Fe13 Ge3 (Pm-3m, no. 221), substitutional Mn on the Ge site (Mn(Ge)), 1 in 6 by DFT (PBEsol) -> DOS within ~0.4 eV of EF 0.993 states/eV per atom, spin polarisation near the Fermi level 8.61 %, total spin magnetic moment of the cell 51.13 μ_B, maximum local spin moment 2.480 μ_B